Computed values

According to r²SCAN, B2 Co2 Mg1 (I4/mmm) (remark: metallic, and in good metals electrons carry most of the heat) has an electronic part of the thermal conductivity at 300 K derived from the electrical resistivity via the W–F law of 66 W/(m K), a B/G ratio of 1.65, a longitudinal sound velocity of 7.86 km s⁻¹, a shear-wave speed c_s of 4.55 km s⁻¹, an average sound speed v_avg of 5.05 km s⁻¹, a Debye temperature of 706 K and a lower limit of lattice thermal conductivity of 2.1 W/(m K).
According to r²SCAN, RhZn2 (Fddd) has a L* value of 79, a color coordinate a* of 0.00, a CIELAB yellow-blue coordinate b* of 6 and a C* of 6.